{"compound": "c-elemental silicon", "system": "complex formed by a substitutional B impurity and a substitutional In impurity, charge -1, spin 1/2, about C3v symmetry, nucleus: Si with 4 Si at 2.35 to 2.36 Å, 6.25 Å from the atom with the most spin, mean of 3 alike", "method": "PBEsol on HSE06 geometries", "remark": "the isotropic part lacks core polarization", "isotropic ²⁹Si hyperfine coupling a [MHz]": -4.18, "axial ²⁹Si hyperfine coupling b (A∥ = a + 2b) [MHz]": -2.74}